First-principles data

PBE+D3(BJ) gives trigonal CaB2I8 (P-3m1) a computed smallest direct gap of 1.438 eV.